Task: estimate the r2SCAN result for Cu substituting for Ga (Cu$_\text{Ga}$) in wurtzite gallium mononitride (space group No. 186) (charge -2, atom: Cu with 4 N at 2.03 to 2.08 Å, part of the defect).
Answer: net Bader charge on Cu in the ground state 0.58 e

Q: What does r²SCAN on r²SCAN+rVV10 geometries give for a surface Cu atom (bonded to 9 Cu, and to Zr of the adsorbate; 0.1 Å above the adsorbate-free surface's top heavy atom) beside intact adsorbed Zr(NEtMe)4 on bare (111)-oriented copper surface (surface coverage 0.67 nm⁻²)?
A: The net Bader charge of the copper atom in the ground state is -0.12 e and the Bader charge on Cu in the core-hole state, including the charge of the hole is 0.36 e.